Calculated properties

[r²SCAN+rVV10 with HSE06 band edges] CoSn (10-10)/CaO (100) Schottky contact (remark: this method failed a lab check: a barrier's change between two metals on one substrate): φBn = 2.27 eV, φBp = 3.05 eV
[r²SCAN+rVV10 with HSE06 band edges] Nb (110)/CdCl2 (0001) Schottky contact (remark: this method failed a lab check: a barrier's change between two metals on one substrate): φBn = -0.133 eV, φBp = 4.99 eV
[r²SCAN+rVV10 with HSE06 band edges] Au (100)/KN3 (001) Schottky contact (remark: this method failed a lab check: a barrier's change between two metals on one substrate): φBn = 3.09 eV, φBp = 2.43 eV
[r²SCAN with HSE06 band edges] V3Si contact on GaAs (001) (remark: this method failed a lab check: a barrier's change between two contacts on one III–V crystal; this method failed a lab check: a barrier's change between two nitrides or other such compounds on Si or Ge): φBn = 0.672 eV, φBp = 0.553 eV
[r²SCAN+rVV10 with HSE06 band edges] Ru2Si (010)/ZrCoBi (110) Schottky contact (remark: this method failed a lab check: a barrier's change between two metals on one substrate): φBn = 0.419 eV, φBp = 0.876 eV
[r²SCAN with HSE06 band edges] SrGe on SiGe(001): φBn = 0.881 eV, φBp = 0.153 eV
[r²SCAN+rVV10 with HSE06 band edges] VSe2/1L-ZrS3 (remark: this method failed a lab check: a barrier's change between two contacts, against spectra): φBn = 0.511 eV, φBp = 1.51 eV
[r²SCAN+rVV10 with HSE06 band edges] YbIn (111)/MgB9N (0001) Schottky contact (remark: this method failed a lab check: a barrier's change between two metals on one substrate): φBn = 0.788 eV, φBp = 1.57 eV
[r²SCAN+rVV10 with HSE06 band edges] VN (100)/RbErS2 (10-14) Schottky contact, coincidence cell 2 (remark: this method failed a lab check: a barrier's change between two metals on one substrate; 4f levels left out): φBn = 0.996 eV, φBp = 2.17 eV
[r²SCAN with HSE06 band edges] Pb contact on GaAs (001) (remark: this method failed a lab check: a barrier's change between two contacts on one III–V crystal; this method failed a lab check: a barrier's change between two nitrides or other such compounds on Si or Ge): φBn = 1.01 eV, φBp = 0.211 eV; vs experimental value: Pb on GaAs: Schottky barrier for electrons = 0.91 eV (single crystal, (100) face, n-type, clean surface, C/V), Schottky barrier for holes = 0.52 eV (p-type, I-V)
[r²SCAN with HSE06 band edges] Bi on BAs(110) (remark: this method failed a lab check: a barrier's change between two contacts on one III–V crystal; this method failed a lab check: a barrier's change between two nitrides or other such compounds on Si or Ge): φBn = 1.43 eV, φBp = 0.336 eV
[r²SCAN+rVV10 with HSE06 band edges] monolayer ZrS2 on Co(0001) (remark: this method failed a lab check: a barrier's change between two contacts, against spectra): φBn = 0.400 eV, φBp = 1.59 eV
[r²SCAN+rVV10 with HSE06 band edges] Fm-3m Ag(110) on P-4m2 InGaP2(112) [zincblende (110)], fit 2 (remark: this method failed a lab check: a barrier's change between two metals on one substrate): φBn = 0.950 eV, φBp = 0.831 eV
[r²SCAN+rVV10 with HSE06 band edges] Rh (100)/BaZrN2 (001) Schottky contact (remark: this method failed a lab check: a barrier's change between two metals on one substrate): φBn = 0.906 eV, φBp = 1.08 eV
[r²SCAN+rVV10 with HSE06 band edges] Pnma Ni2Si(001) on R-3c TeO3(10-11) (remark: this method failed a lab check: a barrier's change between two metals on one substrate): φBn = -0.335 eV, φBp = 3.48 eV
[r²SCAN+rVV10 with HSE06 band edges] P63/mmc TaS2(0001) on Fm-3m LiI(100) (remark: this method failed a lab check: a barrier's change between two metals on one substrate): φBn = 4.68 eV, φBp = 0.284 eV